[r2SCAN shifted to the HSE06 gap] triclinic CsScSn2F8 (P-1): onset of direct absorption at 1 per μm = 4.35 eV, calculated onset above band gap = 0.28 eV, onset of direct absorption at 10 per μm = 4.40 eV, direct absorption at 589 nm = 0.00 per μm, efficiency of an ideal solar cell 0.5 μm thick by direct absorption = 0.0 %
[r2SCAN+rVV10] tetragonal ZnAlSn2As4 (I-42m): nearest neighbours (Al–As) = 2.47 Å, nearest neighbours (Zn–As) = 2.47 Å, nearest neighbours (Sn–As) = 2.66 Å
[r2SCAN shifted to the HSE06 gap] triclinic Sr6La4Zn3Ru2O20 (P1): calculated onset above band gap = 0.55 eV, onset of direct absorption at 10 per μm = 2.96 eV, direct absorption at 589 nm = 0.037 per μm, efficiency of an ideal solar cell 0.5 μm thick by direct absorption = 10.7 %
[HSE06 hybrid DFT] MgAuO2 (Cmmm): calculated least direct gap = 0.61 eV, calculated band gap with spin-orbit coupling = 0.38 eV, calculated least direct gap with spin-orbit coupling = 0.61 eV
[r2SCAN+rVV10] orthorhombic C10H14N4O4S (Fdd2): electron mass (along a) = 5.3 m_e, electron mass (along c) = 6.8 m_e, electron mass (along b) = 35 m_e
[r2SCAN shifted to the HSE06 gap] ZnZrNb2O8 (P2): refractive index at 589 nm (along b) = 2.18, refractive index at 589 nm (at 29° from c) = 2.27, refractive index at 589 nm (at 30° from a) = 2.32
[r2SCAN meta-GGA] hexagonal ErAgGe (P-62m): field gradient Vzz (Ag) = -1.62 ×10²¹ V/m², field gradient's asymmetry (Ag) = 0.13
[r2SCAN meta-GGA] rhombohedral CaNi6Al12 (R-3m): quadrupole coupling size (Ni) = 4.20 MHz, highest NQR line (Ni) = 2.25 MHz
[r2SCAN+rVV10] monoclinic CaY2Po4 (P2/m): distance to the next valence band = 0.01 eV
[r2SCAN meta-GGA] orthorhombic Ca2MgZn (Cmcm): reflectance (450 nm) = 64 %, reflectance (550 nm) = 69 %, reflectance (633 nm) = 73 %, reflectance (650 nm) = 74 %
[r2SCAN+rVV10] monoclinic C8H12N2O4S2Zn (P2_1): elastic constant (C44) = 14.4 GPa, elastic constant (C55) = 9.4 GPa, elastic constant (C66) = 9.2 GPa, elastic constant (C15) = -1.9 GPa, elastic constant (C25) = -1.3 GPa, elastic constant (C35) = 1.8 GPa
[r2SCAN meta-GGA] monoclinic Y2Cu3Zn2 (C2/m): states at the Fermi level = 0.74 per eV per atom
[r2SCAN+rVV10] rhombohedral BaAl3Br12 (R3c): field gradient Vzz (Ba) = -0.59 ×10²¹ V/m², field gradient's asymmetry (Ba) = 0.00, quadrupole coupling size (Ba) = 3.39 MHz, highest NQR line (Ba) = 1.69 MHz, field gradient Vzz (Al) = -1.02 ×10²¹ V/m², field gradient's asymmetry (Al) = 0.28
[r2SCAN+rVV10] rhombohedral RbK2YI6 (R3): field gradient Vzz (Rb) = 1.23 ×10²¹ V/m², field gradient's asymmetry (Rb) = 0.00, quadrupole coupling size (Rb) = 3.97 MHz, highest NQR line (Rb) = 1.99 MHz, field gradient Vzz (Y) = -0.34 ×10²¹ V/m², field gradient's asymmetry (Y) = 0.00
[r2SCAN meta-GGA] ScPd5Ge (P4/mmm): reflectance (450 nm) = 60 %, reflectance (550 nm) = 61 %, reflectance (633 nm) = 58 %, reflectance (650 nm) = 58 %
[r2SCAN meta-GGA] tetragonal LiLa4Cd3 (I4/mmm): unscreened plasma energy of free electrons = 3.20 eV, lowest plasmon = 4.67 eV, width of clear window above plasmon = 0.00 eV, plasmonic quality −ε1/ε2 at 633 nm = 0.36, sunlight absorbed by an opaque piece = 40 %, daylight through a 10 nm film = 30 %
[r2SCAN meta-GGA] monoclinic AsP2BrO8 (C2/m): field gradient Vzz (Br) = 170 ×10²¹ V/m², field gradient's asymmetry (Br) = 0.01, quadrupole coupling size (Br) = 1269 MHz, highest NQR line (Br) = 635 MHz
[r2SCAN meta-GGA] monoclinic MgZn3S4 (Pm): hole mass (along b) = 1.1 m_e, hole mass (at 2° from c) = 1.3 m_e, hole mass (at 2° from the normal to the bc plane) = 1.7 m_e
[r2SCAN meta-GGA] monoclinic Zr2CuAuIn2 (Pm): mean Bader charge (Zr) = 1.61 e, mean Bader charge (Cu) = -1.15 e, mean Bader charge (Au) = -1.81 e, mean Bader charge (In) = -0.13 e
[HSE06 hybrid DFT] K2ThBr2Cl4 (I4/mmm): calculated least direct gap = 5.76 eV, calculated band gap with spin-orbit coupling = 5.64 eV, calculated least direct gap with spin-orbit coupling = 5.64 eV
[r2SCAN+rVV10] orthorhombic Ba2InSnS5 (Cmc2_1): elastic constant (C11) = 101 GPa, elastic constant (C12) = 33.7 GPa, elastic constant (C13) = 31.8 GPa, elastic constant (C22) = 55.1 GPa, elastic constant (C23) = 27.8 GPa, elastic constant (C33) = 58.0 GPa
[r2SCAN+rVV10] TaWSe4 (P-6m2): nearest neighbours (W–Se) = 2.55 Å, nearest neighbours (Ta–Se) = 2.58 Å
[r2SCAN meta-GGA] trigonal AgPt2Se3 (P-3m1): elastic constant (C11) = 124 GPa, elastic constant (C12) = 49.8 GPa, elastic constant (C13) = 44.7 GPa, elastic constant (C33) = 67.7 GPa, elastic constant (C44) = 15.0 GPa, elastic constant (C14) = 7.5 GPa
[r2SCAN meta-GGA] monoclinic Sr2NpPuO6 (P2_1/c): nearest neighbours (Np–O) = 2.23 Å, nearest neighbours (Pu–O) = 2.24 Å, nearest neighbours (Sr–O) = 2.50 Å
[r2SCAN meta-GGA] tetragonal TiNi9Zn2 (P4/mmm): states at the Fermi level per eV per atom of its element (Ti 3d) = 0.35, states at the Fermi level per eV per atom of its element (Ni 3d) = 0.62, states at the Fermi level per eV per atom of its element (Zn 3d) = 0.018
[r2SCAN meta-GGA] Nd2O2(CN2) (P-3m1): mean Bader charge (Nd) = 2.19 e, mean Bader charge (C) = 1.73 e, mean Bader charge (O) = -1.40 e, mean Bader charge (N) = -1.65 e
[r2SCAN meta-GGA] tetragonal CoPd12Cu3 (P4/mmm): site moments (Co) = 2.35 μB
[r2SCAN meta-GGA] trigonal PtAs (P-3m1): interband ε2 (3 eV) = 10, interband ε2 (5 eV) = 7.9
[r2SCAN meta-GGA] SrCaPd2Ga2 (P-3m1): states at the Fermi level per eV per atom of its element (Sr 4d) = 0.47, states at the Fermi level per eV per atom of its element (Ca 3d) = 0.36, states at the Fermi level per eV per atom of its element (Pd 4d) = 0.21, states at the Fermi level per eV per atom of its element (Ga 4s) = 0.056, states at the Fermi level per eV per atom of its element (Ga 4p) = 0.95
[r2SCAN meta-GGA] orthorhombic Ta3W (Cmcm) (remark: metallic, and in good metals electrons carry most of the heat): electronic thermal conductivity by Wiedemann Franz at 300 K = 56 W/(m K), bulk over shear modulus = 3.09, longitudinal sound speed = 4.33 km/s, transverse sound speed = 2.06 km/s, mean sound speed = 2.32 km/s, Debye temperature = 266 K, minimum lattice thermal conductivity = 0.70 W/(m K)
[r2SCAN+rVV10] monoclinic LiAuCl4 (C2/c): electron effective mass = 1.20 m_e
[r2SCAN meta-GGA] orthorhombic Na5AuO2(CO3) (Pmm2): distance to the next valence band = 0.05 eV